Computed values

(0001)-oriented lutetium surface (space group P63/mmc), 13.4 Å thin film; DFT (PBE) (remark: doubtful: it includes the strain energy of another functional's geometry); surface energy per unit area 1.29 J/m2
(010)-oriented M'-yttrium tantalate surface (space group P2/c), 16.3 Å thin film; vdW-DF2 (remark: doubtful: it includes the strain energy of another functional's geometry); surface energy per unit area 0.70 J/m2